{"compound": "tantalum cobalt silicide TaCoSi", "space_group": "#62", "system": "(101) slab, spin polarization neglected", "method": "r2SCAN", "work function [eV]": 4.24}
{"compound": "strontium titanium niobium oxide SrTi2Nb2O6", "space_group": "#123", "system": "(101) slab", "method": "r2SCAN", "surface energy [J/m2]": 1.57}
{"compound": "ordered Hf0.8Zr0.2N", "space_group": "#87", "system": "dilute Bi solute", "method": "r2SCAN", "heat of solution of Bi on Zr's site [eV]": 5.75, "heat of solution of Bi on Zr's site at saturation [eV]": 5.75, "change of volume by one atom of Bi on Zr's site [Å³]": 8.9}
{"compound": "barium bismuth oxide Ba4Bi2O", "space_group": "#107", "method": "r2SCAN+rVV10", "formation energy [eV/atom]": -1.73}
{"compound": "manganese hafnium zirconium oxide MnHf14ZrO32", "space_group": "#1", "method": "r2SCAN", "volume [Å³/atom]": 11.4}
{"compound": "LuPt2Si2", "space_group": "I4/mmm", "system": "(112) surface", "method": "r2SCAN", "work function [eV]": 4.53}
{"compound": "β-Sr2SiO4", "space_group": "P21/c", "method": "r2SCAN", "formation energy [eV/atom]": -3.30, "lab value": "formation enthalpy -2329 kJ/mol (monoclinic)"}
{"compound": "titanium tungsten sulfide TiW7S16", "space_group": "#160", "method": "HSE06+D3", "volume [Å³/atom]": 16.7}
{"compound": "anatase TiO2", "space_group": "I41/amd", "method": "r2SCAN", "density [g/cm³]": 3.88, "cohesive energy [eV/atom]": 6.78, "lab value": "density 3.893 g/cm³ (anatase, 298 K, X-ray diffraction), cohesive energy 6.5625 eV per atom (anatase, 0 K)"}
{"compound": "SrMnGe2O6", "space_group": "#15", "method": "r2SCAN", "gain of a spin spiral over the lowest collinear order [meV per magnetic atom]": 0.0, "twist of the spin spiral [° per nm]": 0, "angle from collinear of the spiral's nearest spins that turn [°]": 0.00, "share of a twist's cost that competing couplings take away [%]": 10}
{"compound": "Cu-Ag compound CuAg9", "space_group": "#12", "method": "r2SCAN", "bulk modulus [GPa]": 107}
{"compound": "orthorhombic Fe3B", "system": "(011) slab", "method": "RPBE", "adsorption energy of H by RPBE [eV]": -0.62, "adsorption energy of S by RPBE [eV]": -1.80, "adsorption energy of H less that of S by RPBE [eV]": 1.18}
{"compound": "zinc oxide ZnO", "space_group": "#216", "method": "derived from a search for surface states (r2SCAN)", "share of the crystal's semilocal gap that the face keeps [%]": 95}
{"compound": "EuY", "space_group": "R3m", "method": "r2SCAN", "formation energy [eV/atom]": 0.04}
{"compound": "WGa31Sb8As24", "space_group": "R3m", "method": "r2SCAN+rVV10", "remark": "the magnetic order is undecided", "net magnetic moment [μB/atom]": 0.00}
{"compound": "lithium magnesium nickel oxide LiMg24Ni7O32", "space_group": "#123", "system": "(110) slab", "method": "r2SCAN", "surface energy [J/m2]": 2.03}
{"compound": "barium iridium oxide BaIrO3", "space_group": "#15", "method": "r2SCAN+rVV10", "theoretical band gap [eV]": 0.00, "lab value": "BaIrO3 (9R, C2/m): optical gap 0.15 eV (single crystal, approximate, gap opening below the 180 K magnetic transition)"}
{"compound": "Zr3Mn2Ni4", "space_group": "P-1", "method": "r2SCAN", "volume [Å³/atom]": 14.7}
{"compound": "barium indium oxide Ba11In6O3", "space_group": "#140", "method": "r2SCAN", "density [g/cm³]": 5.56, "energy above competing phases [meV/atom]": -7, "cohesive energy [eV/atom]": 3.48, "states at Fermi level [per eV per atom]": 0.66}
{"compound": "iron nickel gallium nitride Fe6NiGaN2", "space_group": "#225", "method": "r2SCAN", "formation energy [eV/atom]": -0.05}
{"compound": "NaNd(SeO4)2", "space_group": "#2", "method": "r2SCAN", "volume [Å³/atom]": 14.0}
{"compound": "tetragonal PtS", "system": "point defect Va_Pt⁰", "method": "r2SCAN", "change of the net moment by a vacancy [μB]": 0.00}
{"compound": "pyrite-type GeN2", "space_group": "#205", "system": "(320) slab", "method": "r2SCAN+rVV10", "remark": "may be polar", "surface energy [J/m2]": 2.95}
{"compound": "neodymium silver selenide Nd2AgSe", "space_group": "#63", "method": "r2SCAN+rVV10", "density [g/cm³]": 7.38, "energy above competing phases [meV/atom]": 12, "states at Fermi level [per eV per atom]": 0.58}
{"compound": "W2N3", "space_group": "P63/mmc", "system": "(0001) surface", "method": "RPBE", "adsorption energy of H by RPBE [eV]": -1.56, "adsorption energy of Cl by RPBE [eV]": 0.52, "adsorption energy of H less that of Cl by RPBE [eV]": -2.08}
{"compound": "Y2O2Te", "space_group": "#139", "method": "an optimally tuned hybrid (PBE-based)", "tuned share of exact exchange at short range [%]": 30.5, "spread of the Wannier function that it's tuned on [Å²]": 3.28}
{"compound": "Bi2GeSe4", "space_group": "#160", "method": "r2SCAN+rVV10", "shear modulus [GPa]": 22, "Young's modulus [GPa]": 54}
{"compound": "Th-Cu-Ag compound ThCu4Ag", "space_group": "#216", "method": "r2SCAN", "volume [Å³/atom]": 15.7}
{"compound": "In7GaP8", "space_group": "F-43m", "system": "interstitial H", "method": "the study of a defect (r2SCAN+rVV10, against HSE06's band edges)", "defect's formation energy in mid-gap, under the growth that favours it [eV]": 1.53}
{"compound": "Tl3SiTe3", "space_group": "P-1", "method": "HSE06", "theoretical least direct gap [eV]": 1.46, "theoretical band gap with spin-orbit coupling [eV]": 1.24}
{"compound": "ordered Mg0.5Cd0.5SiP2", "space_group": "#82", "system": "(110) slab", "method": "r2SCAN", "semilocal electron affinity [eV]": 3.96, "semilocal ionisation energy [eV]": 5.68}
{"compound": "orthorhombic BaF2", "space_group": "Pnma", "method": "r2SCAN+rVV10", "theoretical band gap [eV]": 7.71, "lab value": "BaF2 (fluorite, Fm-3m): band gap 10.59 eV (low temperature)"}